First-principles data

Compound; Space group; Case; Functional; Remark; Result
FeCN2; R-3m; in the unit cell of MnCN2; AM05; -; "density of electronic states g(E) within roughly 0.4 eV on either side of the Fermi level 0.657 states/eV per atom; maximum local spin moment 3.433 μB"
Cs2LiInCl6; P-3m1; -; HSE06+BSE; -; "binding energy of the first direct exciton 1.278 eV; spectral position of the lowest-energy bright exciton 4.187 eV; BSE refractive index at 589 nm 1.834"
Ru2RhAl3; Cmmm; -; PBEsol; -; formation energy -0.81 eV per atom
B4N2PAs; R3m; -; HSE06; -; formation energy -0.14 eV per atom
Ti6Nb4CoPd; I4/mmm; +0.5% biaxial strain in the (110) plane; r²SCAN; without LO-TO splitting; top zone-centre optical mode 267 1/cm
Ca4Ir2InGaN2; I4/mmm; -; HISS; -; "density of electronic states g(E) within roughly 0.4 eV on either side of the Fermi level 0.371 states/eV per atom; largest normal-mode wavenumber at the simulation cell's Brillouin-zone center 810.4 1/cm"
WTi2VC4; R3m; -; r²SCAN; -; density of electronic states g(E) within roughly 0.2 eV on either side of the Fermi level 0.410 states/eV per atom
Al2PAs; P-4m2; at 1 GPa; HSE12s; -; calculated energy band gap 1.87 eV
Cu2MgSiSeSTe2; Cm; -; HSE12+SOC; -; mean atomic volume 24.0 Å³/atom
Ca4AuCu; I422; +2% equibiaxial strain in (001); LDA; -; density of electronic states g(E) within roughly 0.2 eV on either side of the Fermi level 0.750 states/eV per atom
Nb2Sn; Cmmm; -; PBEsol; -; softest optical mode frequency at q = 0 (negative if unstable) 83.39 1/cm
Ga2Al5P4As3; R3m; -; PET-MAD-S 1.6 (machine-learned potential); without LO-TO splitting; top zone-centre optical mode 459 1/cm
HgCd3SeTe3; R3m; -; r²SCAN; -; formation energy -0.49 eV per atom
ordered Ge0.5Si0.5C; R3m; at 10 GPa; r2SCAN+rVV10; -; mean atomic volume 11.1 Å³/atom
InAu2Sb; R-3m; -; PET-OMat-S (machine-learned potential); doubtful: it relaxed to a cell whose proportions differ from the given one's by over 8%; softest optical mode frequency at q = 0 (negative if unstable) 72.15 1/cm
Hf4Cr; I4/m; at 6 GPa; OFR2; -; calculated energy band gap 0.00 eV
LiBaN; P42/mmc; -; PBEsol; without LO-TO splitting; top zone-centre optical mode 527 1/cm
Cs3Rb3ZnHg2Te3; Imm2; -; r²SCAN; -; mean atomic volume 42.9 Å³/atom
Ru2Pt3; R-3m; +0.8% equibiaxial strain in (0001); optB86b-vdW; -; density of electronic states g(E) within roughly 0.2 eV on either side of the Fermi level 1.096 states/eV per atom
HfSeH2; Pmn21; -; HSE06; -; softest optical mode frequency at q = 0 (negative if unstable) 86.56 1/cm
Ca2LaCu; P4mm; -; PBEsol; -; θD from the mean sound velocity 212.0 K
Al5N2P2Sb; R3m; +2.25% uniaxial strain along [11-20]; r²SCAN; -; mean atomic volume 17.5 Å³/atom
KCO3; R-3c; -; PBEsol; without LO-TO splitting; top zone-centre optical mode 1437 1/cm
Sn2Ge2S3Te; Pm; -; LDA; -; hole effective mass mh* harmonically averaged over directions 1.143 m₀